hydroxylated monoclinic HfO<sub>2</sub>(-111) slab carrying 2.3 bridging and 2.3 terminal OH groups per square nanometer, band of the C-H stretch of CH bonded to two C (5 modes per cell) at the reacting site after the step OH* + aniline → NHPh* + H2O, 1.3 nm² per periodic cell by r2SCAN+rVV10 (remark: not checked against measurements; the product may have lower forms) → surface-normal component of the infrared intensity per cell 7.2 km/mol
amorphous In-Ga-Zn oxide (In:Ga:Zn = 5:1:6), Zn atom (bonded to 4 O; 2.91 Å from the defect) at interstitial H (charge -1; as a hydroxyl; nearest metals Zn at 2.3 Å, In at 2.6 Å, In at 2.8 Å, Zn at 2.9 Å and In at 2.9 Å) by r²SCAN (remark: such values missed their lab check; a learned potential made the glass; it may ionize in a larger cell; metals trap two of the electrons, and in HSE06 such forms are almost never as stable as charge +1) → zinc-67 quadrupolar coupling C_Q 18.0 MHz, asymmetry parameter of the nuclear quadrupole interaction 0.41
Pca2_1-phase Hf<sub>0.5</sub>Zr<sub>0.5</sub>O<sub>2</sub>(111), polar axis c, with water at a chemical potential of -1.5 eV from a free molecule's energy at 0 K, lowest termination found, mean of both sides, with OH⁻ added on the polarization's positive face and H⁺ added on its negative one by r2SCAN+rVV10 (remark: not checked against measurements) → water coverage 1.1 H2O per nm²
tungsten carbide (space group P-6m2), randomly distributed substitutional S on C sites, 2.9 defects per 100 lattice sites, i.e. 6% of the C sublattice, static lattice, directionally averaged by r2SCAN + Kubo-Greenwood on PBEsol geometries (remark: not checked against measurements; over 15% unsure, as the sampled cells differ; the extrapolation to zero broadening is over 20% unsure; the cells have too few levels near the Fermi level for a sure extrapolation) → residual resistivity ρ<sub>0</sub> 32.1 μΩ·cm, residual resistivity per unit defect concentration 11 μΩ cm per % of sites
the reaction CCN* → C2* + N* on Al/Ir-terminated IrAl(110) by optB88-vdW//rev-vdW-DF2 (remark: the same calculation in rev-vdW-DF2 missed its lab check) → reaction barrier measured from the adsorbed reactant 2.07 eV
Ti(CH<sub>3</sub>)Cl/TiN(100) with mixed N/Ti termination by rev-vdW-DF2 → nearest-neighbour Ti_ads–N_surf distance 1.88 angstrom, nearest-neighbour distance from adsorbate Ti to surface Ti 2.88 angstrom, nearest-neighbour C_ads–Ti_surf distance 2.47 angstrom, nearest-neighbour Cl_ads–Ti_surf distance 2.66 angstrom, Ti–C bond length in the adsorbate 2.08 angstrom, longest C–H bond in the adsorbed species 1.12 angstrom
clean tungsten (110) surface, ordered monolayer of the sulfonic acid C10H5F17O3S (R-SO3H → RSO3* + ½ H2, R = 1H,1H,2H,2H-perfluorodecyl) by rev-vdW-DF2 (remark: not checked against measurements; a small difference, which magnifies errors) → reaction energy per additional molecule as coverage goes from 2.36 to 2.83 nm⁻² (negative if favourable) -3.1 eV, reaction energy per additional molecule as coverage goes from 2.83 to 3.54 nm⁻² (negative if favourable) -3.1 eV
2×1-reconstructed Si<sub>0.5</sub>Ge<sub>0.5</sub>(100) surface, one H per dimer atom, etch step (*Si)SiF3 + HF(g) → *SiH + SiF4(g) (HF breaking the last Si-Si back bond; once the site has reacted with 2 HF), starting site geometry: one Si bound to F (1.58 Å), F (1.59 Å), F (1.59 Å) and Si (2.33 Å), cell area: 1.22 nm² by r2SCAN+rVV10 (remark: one random arrangement of the alloy) → zero-point correction to the activation barrier from the adsorbed state -0.12 eV, change in zero-point energy from the separated reactants to the transition state -0.06 eV, ZPVE correction to the adsorption energy before reaction 0.06 eV, ZPE correction to the reaction energy (separated reactants → separated products) 0.02 eV
pristine Mo(110), inhibitor layer of trimethoxy(propyl)silane (bound by Si(nPr)(OMe)3 → SiC5H13O2* + CH2O* + ½ H2), in-plane cell area 1.54 nm² by RPBE//r2SCAN+rVV10 (remark: r2SCAN+rVV10 missed its lab check on layers' densities and losses; the first product reacted further) → full-layer coverage, until sites run out or further molecules gain over 1.5 eV less than the first 1.3 molecules per nm²
gas-phase reaction InMe2(nPr) → InMe2 + nPr by a collision-limit estimate on ωB97M(2)//PBE0-D3(BJ) (remark: not checked against measurements) → maximum possible log10 k∞ at 200 °C, k∞ in s⁻¹ -8.6, maximum possible log10 k∞ at 300 °C, k∞ in s⁻¹ -3.6, maximum possible log10 k∞ at 400 °C, k∞ in s⁻¹ -0.2
amorphous oxide with a metal composition of In:Ga:Zn = 2:2:1, 13 non-hydroxyl O atoms (those within 4 Å of the defect) at interstitial H (charge +1; as a hydroxyl; nearest metals Zn at 2.3 Å, In at 2.5 Å, Zn at 2.6 Å, In at 2.6 Å and In at 2.8 Å) by r²SCAN (remark: not checked against measurements; a learned potential made the glass; without the cell's charged background, about 0.2 eV higher per unit of positive charge) → mean initial-state ΔE<sub>B</sub>(O 1s) relative to the same atoms with no defect 0.10 eV
diamond (carbon), Br interstitial defect, at the energy minimum of the migration path by PBEsol (remark: the same calculation in r2SCAN missed its lab check) → minimum principal component of the elastic dipole tensor, charge state +1, Fermi level at the valence band maximum (positive for expansion) 46.2 eV, intermediate principal double-force moment of the defect (elastic dipole, positive = expansive), charge +1, Fermi level at the top of the valence band 48.3 eV, maximum principal elastic dipole, charge +1, E<sub>F</sub> − E<sub>VBM</sub> = 0 (positive for expansion) 98.8 eV
a-Al<sub>2</sub>O<sub>3</sub> (7.2 OH/nm²), O atom (bonded to C, and to Al of the surface) of intact adsorbed acetone, adsorbate coverage of 0.90 per nm² by PBEsol ΔSCF on r2SCAN+rVV10 geometries (remark: one small patch, and a learned potential made the glass; the surface is metastable, as it has a lower form; less sure, as electrons probably drifted into a level that the hole pulls down) → O 1s core-level binding energy (CLBE, from the surface's pre-adsorption vacuum level, aligned to one measured peak) 538.52 eV, XPS chemical shift of O 1s from the substrate component 2.48 eV
a-SiO<sub>2</sub> (4.1 OH/nm²), tricarbonyl(1,3-cyclohexadiene)ruthenium adsorbed on a full inhibitor layer of butylphosphonic acid (bound by BuPO3H2 + OH* → PC4H10O3* + H2O; 3.4 per nm²), less one molecule per cell,, 10 Pa gas pressure, 1.45 nm² cell by transition-state theory on r2SCAN+rVV10 (remark: not checked against measurements; one patch of a glass that a learned potential made; the slab has a lower form; with estimated vibrations) → log10 of the equilibrium fractional coverage by the intact molecule at 250 °C, ignoring reactions -6.9
wurtzite Al0.75Sc0.25N with Ga on 16.7% of the cation sites, (0001) film at +1% biaxial strain, one quasi-random Al28Sc12Ga8N48 cell, uniform polarization reversal through the layered hexagonal structure by HSE06 on r2SCAN+rVV10 geometries → calculated electronic band gap (at the transition state) 3.00 eV
(100)-oriented 180° domain boundary in polar orthorhombic Hf<sub>0.75</sub>Zr<sub>0.25</sub>O<sub>2</sub>, space group Pca2_1, with the tetragonal pattern kept and the polar layers shifted by half a cell, cations ordered with one Zr in each 12-atom cell by HSE06 on r2SCAN+rVV10 geometries (remark: not checked against measurements) → domain wall energy per unit area 369.1 mJ/m²
amorphous InGaZnO<sub>4</sub> quenched at 270 K/ps, Ga atom (bonded to 4 O; 3.61 Å from the defect) at interstitial H (charge -1; as H on metal; nearest metals Ga at 1.7 Å, In at 2.3 Å, Ga at 2.5 Å, Ga at 2.6 Å and Zn at 3.1 Å) by HSE06 on r2SCAN geometries (remark: such values missed their lab check; a learned potential made the glass; usually not the lowest form at this charge) → C_Q (e²qQ/h) of ⁷¹Ga 10.8 MHz
RuAl (CsCl-type) Σ9[1-10](221) STGB with Si on Ru sites, 1.25 solutes per nm² of boundary by r²SCAN → min. Si-Ru interatomic distance, d<sub>min</sub> 2.36 angstrom, min. Si-Al interatomic distance, d<sub>min</sub> 2.46 angstrom, Bader charge of the Si solute -0.24 e, dilation normal to the GB plane relative to the clean GB 0.02 angstrom
monoclinic ZrO2 (space group P21/c), Cu on Zr's site, charge +2, spin 3/2, about C1 symmetry, nucleus: O with 3 Zr at 2.09 to 2.16 Å, 3.93 Å from the atom with the most spin by r2SCAN on HSE06 geometries (remark: a lower, rearranged state exists; the ground state is unsure; the sign means little, as η is near 1) → ¹⁷O NQCC -1.43 MHz
SiF3 adsorbed on Si-terminated tetragonal MoSi2(112) precovered with 7.3 Si per nm², 1.24 nm² cell by rev-vdW-DF2 (remark: this method missed its lab check on clean surfaces; the surface itself rearranges; the layer rearranges into a lower form than its reference; the search may have missed a lower arrangement of the layer) → formation energy taking HF(g), SiH<sub>4</sub>(g) and H<sub>2</sub>(g) as reference states -4.51 eV, E<sub>ads</sub> − E<sub>ads</sub>(clean surface), positive if weaker 0.11 eV
polar orthorhombic (Pca21) Hf0.5Zr0.5O2 with Ge on 6.25% of the cation sites, stress-free, one quasi-random Hf15Zr15Ge2O64 cell by r2SCAN+rVV10 → mean net Bader charge of Ge 2.52 e, mean net Bader charge of Hf 2.73 e, mean net Bader charge of Zr 2.69 e, mean net Bader charge of O -1.35 e
amorphous oxide with a metal composition of In:Ga:Zn = 1:1:4, O atom (bonded to 1 In and 2 Zn; to 1 In and 3 Zn without the defect; 2.44 Å from the defect) at an O vacancy (charge 0; the missing O was bonded to 1 Ga and 3 Zn; nearest metals Zn at 1.5 Å, Ga at 1.6 Å, Zn at 2.2 Å, Zn at 2.6 Å and Zn at 2.8 Å) by HSE06 on r2SCAN geometries (remark: such values missed their lab check; a learned potential made the glass; includes a lasting rearrangement of the glass; the sign means little, as η is near 1) → ¹⁷O NMR quadrupolar coupling parameter C_Q 4.81 MHz
molecular O<sub>2</sub> at an interstitial site in a-In-Ga-O (In:Ga atomic ratio 1:1), mean over sites beside voids by r²SCAN (remark: a learned potential made the glass; not checked against measurements, and a related check on crystals missed) → (0/2-) defect level below the bottom of the conduction band 0.40 eV, (0/-) defect level below the bottom of the conduction band 0.45 eV, (-/2-) defect level below the bottom of the conduction band 0.32 eV
BN (space group F-43m), interstitial As, charge -1 by r²SCAN → nearest-neighbor As–B distance (2 B atoms) 1.84 angstrom, force constant k of the As–B stretch (2 nearest B atoms) 24.4 eV/Å², arsenic–boron separation for the 3rd to 4th closest neighbouring boron atoms 1.86 angstrom, As–B bond-stretching force constant k (3rd–4th closest B atoms) 22.4 eV/Å²